solid Cr(C8H11N)(CO)3 (C8H11N has SMILES CN(C)c1ccccc1), crystal of discrete molecules packed in P-1, 4 f.u. in the primitive cell by rev-vdW-DF2 -> mean Cr-C bond length 2.110 Å, shortest intermolecular O-H contact 2.31 Å, shortest intermolecular C-C contact 3.21 Å, shortest intermolecular C-H contact 2.64 Å, shortest intermolecular Cr-C contact 4.26 Å
interstitial F in amorphous InGaZnO4 of low density (4.75 g/cm³), charge -1, as a fluoride ion, with F bonded to In at 2.14 Å, In at 2.22 Å by DFT (r2SCAN) (remark: a learned potential made the glass) -> highest harmonic wavenumber of the defect's atoms, with the host held 352 cm-1, Bader charge of that F -0.78 e
monoclinic (P21/c) Hf0.5Zr0.5O2 with La on 6.25% and Gd on 6.25% of cation sites and compensating vacancies on 3.12% of O sites, 0 GPa, Hf14Zr14La2Gd2O62 quasirandom supercell, single configuration by r2SCAN+rVV10 -> monoclinic angle 98.1 degrees, volume per cation site 35.54 Å³
[1-100] symmetric tilt grain boundary with boundary plane (11-27) in hcp Re by r2SCAN + Landauer transport (remark: this method missed its lab check; may depend on the cell's size; may not be converged) -> specific resistance 1.02 fΩ m², mean electron reflection probability 59.4 %, Landauer conductance per area 0.5808 ×10¹⁵ S/m²
the gas-phase protolysis Rh(hfac)(CO)2 + HCl → RhCl(CO)2 + Hhfac, Hhfac: hexafluoroacetylacetone (enol), hfac: hexafluoroacetylacetonate by transition-state theory with Eckart tunneling on ωB97M-V//ωB97X-D3(BJ) (remark: this method missed its lab check on rates) -> log10 of the reaction probability per collision (100 °C, high-pressure limit) -11.4, log10 of the reaction probability per collision (200 °C, high-pressure limit) -9.7, log10 of the reaction probability per collision (300 °C, high-pressure limit) -8.6, log10 of the reaction probability per collision (400 °C, high-pressure limit) -7.8
tetragonal SnO, missing O atom, total magnetization (μB): 1 for q = +1, 0 for q = 0 by DFT (r2SCAN) (remark: one charge is never the lowest (negative U); such values missed their lab check) -> effective phonon energy (charge +1, along the +1/0 configuration coordinate) 14 meV, relaxation energy (charge 0, from the geometry of charge +1) 0.44 eV, Huang Rhys factor (charge 0, from the geometry of charge +1) 21, effective phonon energy (charge 0, along the +1/0 configuration coordinate) 16 meV
substitutional Hf on the Si site near the interface of orthorhombic Hf0.5Zr0.5O2(100) on amorphous SiO2, a-SiO2 side, 2.1 Å from interface 2, site with 4 O nearest neighbors by DFT (r2SCAN) (remark: one site in one model; includes a wider rearrangement of the stack; involves a charge at which the stack's own anions bond to each other; not converged with the cell's size; its depth differs with its charge; the same calculation in HSE06 missed its lab check) -> effective correlation energy U (charge +2) 0.55 eV, effective correlation energy U (charge +1) -0.04 eV
S at the Σ5 (210)/[001] symmetric tilt GB in body-centred cubic W, 1 solute atom per 0.90 nm² by DFT (r2SCAN) (remark: not checked against measurements) -> free-surface segregation energy from a substitutional site in bulk W (negative if bound) (solute left where the cleavage finds it) -6.07 eV
CoCl2 on Al/Co-terminated CoAl(110) with 6.6 preadsorbed CH3 per nm², in-plane cell area 0.91 nm² by RPBE//rev-vdW-DF2 (remark: the same calculation in rev-vdW-DF2 missed its lab check on clean surfaces; the layer rearranges into a higher form than its reference, and a lower one may exist) -> adsorption energy (negative if bound) -0.65 eV
the reaction NbI5* → NbI4* + I* on Si-terminated NbSi2(10-12) precovered with 6.5 CH3 per nm², 1.53 nm² cell by harmonic transition-state theory on RPBE//rev-vdW-DF2 (remark: the surface itself rearranges; includes a transfer of charge that depends on the cell, and is probably overstated; the barrier may be far too high, as the path may not begin at the reactant's lowest pose; the layer rearranges into a higher form than its reference, and a lower one may exist; may include a further rebuilding of the surface; may be too fast, as any rise to the separated fragments isn't counted) -> log10 of the forward rate constant in s⁻¹ (200 °C) -34.7, log10 of the forward rate constant in s⁻¹ (300 °C) -26.7, log10 of the forward rate constant in s⁻¹ (400 °C) -21.1
α-cristobalite SiO2(101) with 4.9 single silanols per nm², band of the Hf-O stretch of O bonded to C and Hf (mixed with the skeletal bend at O bonded to C and Hf; rock of CH3 bonded to C; the higher in wavenumber of 2 such; one mode per cell) at the reacting site after the step O-H* + Hf(OEt)4 → O-Hf(OEt)3* + EtOH, 1.6 nm² cell by DFT (PBEsol) (remark: the product may have lower forms) -> mean length of the stretching bonds 1.984 Å
vertically stacked bilayer of SnSSe over SnS2 (SnSSe ordered S-Sn-Se from below) in AbC AbC stacking, stacking notation starts at the bottom, capitals mark anions, common in-plane lattice imposed on the layers by HSE06-D3(BJ) on r2SCAN+rVV10 geometries (remark: not checked against measurements) -> electrostatic potential step (vacuum above minus below) 318.8 mV
splitting of surface-bound AlI3 into surface-bound AlI2 and I on the Al/Rh-terminated (110) face of RhAl already carrying 3.0 CH2CHCH2 adsorbates per square nanometer, in-plane cell area 1.01 nm² by rev-vdW-DF2 (remark: this method missed its lab check on clean surfaces' barriers; no saddle, and the path may rise further) -> energy of the proposed path's top above the adsorbed reactant 0.82 eV, energy of the proposed path's top relative to the gas-phase reactant -1.54 eV
amorphous In-Ga oxide (In:Ga = 3:1), O atom (bonded to 2 In and 1 Ga; 2.54 Å from the defect) at interstitial H (charge +1; as a hydroxyl; nearest metals In at 2.6 Å, Ga at 2.6 Å, Ga at 2.7 Å, In at 2.9 Å and In at 2.9 Å) by LAK on r2SCAN geometries (remark: such values missed their lab check; a learned potential made the glass) -> quadrupole coupling C_Q of ¹⁷O 3.24 MHz
HfZrO4 in Pc, Ta on Hf's site, polar orthorhombic phase, Hf and Zr in alternate (001) planes, charge -2, spin 1/2, about C1 symmetry, nucleus: O with 2 Zr at 2.03 to 2.12 Å and 1 Ta at 2.06 Å, 2.06 Å from the atom with the most spin by DD-PBE0 on HSE06 geometries (remark: this charge is never the stable one) -> isotropic ¹⁷O hyperfine coupling a -1.75 MHz, axial ¹⁷O hyperfine coupling b (A∥ = a + 2b) -5.09 MHz, quadrupole coupling eQVzz/h of ¹⁷O 2.42 MHz, net spin on the atom (in its Voronoi cell) 0.051 electrons
m-HfO2, Sn-C pair (Sn_Hf–C_O), charge +1, spin 1/2, on the O site with 3 Hf at a mean 2.08 Å, about C1 symmetry, nucleus: O with 1 C at 1.41 Å and 2 Hf at 2.13 to 2.22 Å, 1.41 Å from the atom with the most spin by hybrid DFT (HSE06) (remark: this charge is never the stable one; the sign means little, as η is near 1) -> quadrupole coupling eQVzz/h of ¹⁷O -7.98 MHz, field-gradient asymmetry η 0.91
amorphous oxide of Ga and Zn in the atomic ratio 1:1, Zn atom (bonded to 4 O; 3.73 Å from the defect) at an O vacancy holding one H (charge -1; as H on metal; the missing O was bonded to 2 Ga and 2 Zn; nearest metals Ga at 1.1 Å, Ga at 1.7 Å, Zn at 2.3 Å, Zn at 2.4 Å and Zn at 3.5 Å) by DFT (r2SCAN) (remark: such values missed their lab check; a learned potential made the glass; metals trap two of the electrons) -> quadrupole coupling C_Q of ⁶⁷Zn -14.9 MHz, field-gradient asymmetry η 0.83
an extra Ge atom in phosphosilicate glass with one P to eight Si, charge 0, mean over cells by HSE06 on r2SCAN geometries (remark: not checked against measurements; the glass is a bond-switching model; a lower path may be missing) -> barrier to migrate 10 Å from its lowest site 2.49 eV
aqueous cleavage of the Si-H bond of Si(OSiH3)2(SiH3)-H (a cluster model of silicon's native oxide) by acid hydrolysis with H3O⁺, direct reaction in 1 M etchant without forming an adduct, 3 extra explicit solvent waters by ωB97M-V/C-PCM//B3LYP-D4 (remark: this method missed its lab check; the change with temperature is unreliable; probably too high, as the hydronium must stay beside the bond) -> log10 of the Eyring rate per bond in s⁻¹ (80 °C, 1 mol/L of etchant) -7.6, log10 of the Eyring rate per bond in s⁻¹ (160 °C, 1 mol/L of etchant) -5.6
hydroxyl-covered β-Ga2O3(010) (terminal OH: 5.8/nm², bridging OH: 5.8/nm²) after an uptake of 5.8 HF/nm², surface area of 1.37 nm² per cell by r2SCAN+rVV10 (remark: the starting surface has a lower form) -> mean Bader charge before the modification (surface O bonded to 1 H of the added atoms) -1.25 e, mean Bader charge after the modification (surface O bonded to 1 H of the added atoms) -1.24 e
clean GaN(10-10) surface, ordered monolayer of the phosphonic acid C12H11O3P (R-PO(OH)2 → RPO3H* + H*, R = biphenyl-4-yl, H* on a surface anion), surface density 4.06 molecules per nm², 2 in each cell by rev-vdW-DF2 (remark: not checked against measurements; protons moved, so the layer isn't quite the equation's product) -> reaction energy per molecule (from the uncoated surface and the gas, negative if favourable) -4.92 eV, reaction energy per area (from the uncoated surface and the gas, negative if favourable) -20.0 eV/nm²
rutile SnO2 in P4_2/mnm, tetragonal, vacancy-Ta pair (V_Sn–Ta_Sn), charge -2, spin 1/2, about C1 symmetry, nucleus: Sn with 6 O at 2.05 to 2.08 Å, 3.98 Å from the atom with the most spin by PBEsol on HSE06 geometries -> net spin on the atom (in its Voronoi cell) -0.001 electrons
cubic Y2O3 in Ia-3, Al on Y's site next to Hf on Y's site, charge 0, C1 symmetry, further mode above the host's phonon bands: the only one, largest on an O with 1 Hf and 2 Y as neighbours by DFT (r2SCAN) -> harmonic wavenumber 706 cm-1
diamond-cubic Ge, In-C pair (In_Ge–C_Ge), at the measured lattice, charge -1, atom: In with 1 C at 2.27 Å and 3 Ge at 2.60 to 2.61 Å, part of the defect by r2SCAN ΔSCF (remark: such values missed their lab check, which had only other elements; one k-point can split like atoms by about 0.3 eV) -> core-level In 3d binding-energy shift (relative to In on Ge's site at charge -1) 0.26 eV, initial-state part of the In 3d shift (relative to In on Ge's site at charge -1) 0.17 eV, final-state (screening) part of the In 3d shift (relative to In on Ge's site at charge -1) 0.09 eV
corundum (Al2O3), Rh replacing Al, charge -3, spin 1/2, about C1 symmetry, nucleus: O with 3 Al at 1.78 to 1.88 Å, 2.56 Å from the atom with the most spin by hybrid DFT (HSE06) (remark: this charge is never the stable one) -> principal ¹⁷O hyperfine value (smallest in size) -13.8 MHz, principal ¹⁷O hyperfine value (middle in size) -13.9 MHz, principal ¹⁷O hyperfine value (largest in size) -23.7 MHz, core-polarization part of the isotropic ¹⁷O hyperfine coupling 2.12 MHz
elementary step H2O* → OH* + H* on CH2CHCH2-covered Ir(111) with 2.9 preadsorbed CH2CHCH2 per nm², in-plane cell area 1.03 nm² by rev-vdW-DF2 (remark: this method missed its lab check on clean surfaces' barriers) -> activation barrier from the adsorbed reactant 0.60 eV, reverse activation barrier from the separately adsorbed products 0.66 eV
hexagonal BN, C-Al pair (C_B–Al_B), at the measured lattice, charge 0, spin 1/2, about C1 symmetry, nucleus: B with 3 N at 1.42 to 1.48 Å, 2.49 Å from the atom with the most spin by hybrid DFT (HSE06) (remark: in a test radical the isotropic part was over 25% off the all-electron value) -> isotropic ¹¹B hyperfine coupling a 6.01 MHz, axial ¹¹B hyperfine coupling b (A∥ = a + 2b) 3.50 MHz
a-InGaZnO (In:Ga:Zn = 5:1:6), Zn atom (bonded to 5 O; to 4 O without the defect; 2.44 Å from the defect) at interstitial H (charge -1; as a hydroxyl; nearest metals Zn at 2.3 Å, Zn at 2.4 Å, Zn at 2.5 Å, In at 2.5 Å and Zn at 2.8 Å) by LAK on r2SCAN geometries (remark: such values missed their lab check; a learned potential made the glass; it may ionize in a larger cell; metals trap two of the electrons, and in HSE06 such forms are almost never as stable as charge +1) -> quadrupole coupling C_Q of ⁶⁷Zn -14.1 MHz
added lanthanum atom in borosilicate glass with B:Si = 4:15, charge q = +1, EF − E_VBM = Eg/2, mean of the per-cell minimum-energy sites by HSE06 on r2SCAN geometries (remark: not checked against measurements; the glass is a bond-switching model) -> solution energy (against a free La atom) -5.31 eV
β-Si3N4(0001) with 6.0 NH2/nm² and 6.0 NH/nm², band of the N-H stretch of weakly hydrogen-bonded NH2 bonded to Hf and Si (mixed with the antisymmetric N-H stretch of hydrogen-bonded NH2 bonded to Hf and Si; the higher in wavenumber of 2 such; one mode per cell) at the reacting site after the step N-H* + HfI4 → N-HfI3* + HI, in-plane cell area of 1.5 nm² by r2SCAN+rVV10 (remark: such values missed their lab check in r2SCAN+rVV10; the product may have lower forms) -> harmonic wavenumber 3491 cm-1
bond scission of adsorbed AlCl2 that gives AlCl* and Cl* on rhodium (100) by rev-vdW-DF2 (remark: this method puts whole depositions too far uphill) -> reaction energy (each species adsorbed separately) -0.65 eV
SiH2I2* → SiHI2* + H* on I-precovered Ni/Si-terminated NiSi(111) (5.2 I/nm²), in-plane cell area 1.16 nm² by rev-vdW-DF2 (remark: this method missed its lab check on clean surfaces' barriers; it may split as it lands; the layer rearranges into a higher form than its reference, and a lower one may exist) -> activation barrier from the adsorbed reactant 0.72 eV